## Fe2NiRu in P4/mmm, uniaxial strain ∥ [001]: +3%
RPBE results
magnetic moment: 1.4 μB per atom